Calculated properties

Crystal; Symmetry; Functional; Result
YPSe3S; P-1; r2SCAN+rVV10 and r2SCAN; "electron Fröhlich coupling constant 1.16; polaron binding energy E_pol (electron) 31 meV; electron effective mass including polaronic renormalisation 0.94 mₑ; hole Fröhlich parameter αh 1.52; E_bind of the hole polaron 42 meV; polaron-renormalized hole effective mass 1.6 mₑ"
KAl2(PO4)2F·4H2O; Pba2; r2SCAN+rVV10 and r2SCAN; "electron Fröhlich coupling constant 2.59; polaron binding energy E_pol (electron) 208 meV; electron effective mass including polaronic renormalisation 0.95 mₑ; effective LO phonon energy ħω_LO 78 meV"
tetragonal ordered Ba0.5Ca0.5F2; P4/mmm, #123; r2SCAN; "electron Fröhlich coupling constant 4.54; polaron binding energy E_pol (electron) 234 meV; electron effective mass including polaronic renormalisation 2.1 mₑ; effective LO phonon energy ħω_LO 48 meV"
cubic HfV2O7; Pa-3, #205; r2SCAN; "electron Fröhlich coupling constant 3.03; polaron binding energy E_pol (electron) 212 meV; electron effective mass including polaronic renormalisation 1.9 mₑ; effective LO phonon energy ħω_LO 67 meV"
ZnS; P3m1; r2SCAN; "electron Fröhlich coupling constant 0.527; polaron binding energy E_pol (electron) 23 meV; electron effective mass including polaronic renormalisation 0.21 mₑ; effective LO phonon energy ħω_LO 42 meV"
monoclinic Ba2GeP2; P2_1/c, #14; r2SCAN+rVV10 and r2SCAN; "electron Fröhlich coupling constant 0.804; polaron binding energy E_pol (electron) 20 meV; electron effective mass including polaronic renormalisation 0.58 mₑ; hole Fröhlich parameter αh 1.06; E_bind of the hole polaron 27 meV; polaron-renormalized hole effective mass 1.1 mₑ"
monoclinic Pb2(C2O4)Cl2; C2/m, #12; r2SCAN; "electron Fröhlich coupling constant 9.02; hole Fröhlich parameter αh 6.94; effective LO phonon energy ħω_LO 27 meV"
monoclinic MgGeO3; P2_1/m, #11; r2SCAN+rVV10 and r2SCAN; "electron Fröhlich coupling constant 1.65; polaron binding energy E_pol (electron) 124 meV; electron effective mass including polaronic renormalisation 0.53 mₑ; hole Fröhlich parameter αh 5.52; effective LO phonon energy ħω_LO 74 meV"
tetragonal LiZnPS4; I-4, #82; r2SCAN; "electron Fröhlich coupling constant 1.96; polaron binding energy E_pol (electron) 75 meV; electron effective mass including polaronic renormalisation 2.0 mₑ; hole Fröhlich parameter αh 1.73; E_bind of the hole polaron 67 meV; polaron-renormalized hole effective mass 1.5 mₑ"
HfZrO4; P-1; r2SCAN; "electron Fröhlich coupling constant 2.90; polaron binding energy E_pol (electron) 246 meV; electron effective mass including polaronic renormalisation 3.7 mₑ; effective LO phonon energy ħω_LO 82 meV"
calcite-type InBO3; -; r2SCAN; "electron Fröhlich coupling constant 1.97; polaron binding energy E_pol (electron) 126 meV; electron effective mass including polaronic renormalisation 0.65 mₑ; hole Fröhlich parameter αh 4.51; E_bind of the hole polaron 298 meV; effective LO phonon energy ħω_LO 62 meV"
γ-CaP2O6; -; r2SCAN; "electron Fröhlich coupling constant 2.64; polaron binding energy E_pol (electron) 181 meV; electron effective mass including polaronic renormalisation 0.94 mₑ; effective LO phonon energy ħω_LO 66 meV"
triclinic ZnGaAlTe2Se2; P1, #1; r2SCAN+rVV10 and r2SCAN; "electron Fröhlich coupling constant 0.547; polaron binding energy E_pol (electron) 16 meV; electron effective mass including polaronic renormalisation 0.49 mₑ; hole Fröhlich parameter αh 0.667; E_bind of the hole polaron 20 meV; effective LO phonon energy ħω_LO 30 meV"
orthorhombic La2YSbO7; Imma, #74; r2SCAN; "electron Fröhlich coupling constant 2.27; polaron binding energy E_pol (electron) 139 meV; electron effective mass including polaronic renormalisation 0.85 mₑ; hole Fröhlich parameter αh 3.75; E_bind of the hole polaron 238 meV; polaron-renormalized hole effective mass 4.0 mₑ"
trigonal LaCu2InO4; P-3m1, #164; r2SCAN; "electron Fröhlich coupling constant 1.33; polaron binding energy E_pol (electron) 64 meV; electron effective mass including polaronic renormalisation 0.65 mₑ; effective LO phonon energy ħω_LO 47 meV"
trigonal CaCd2Sb2; P-3m1, #164; r2SCAN+rVV10 and r2SCAN; "electron Fröhlich coupling constant 0.296; polaron binding energy E_pol (electron) 6.5 meV; electron effective mass including polaronic renormalisation 0.14 mₑ; hole Fröhlich parameter αh 0.363; E_bind of the hole polaron 8.0 meV; polaron-renormalized hole effective mass 0.27 mₑ"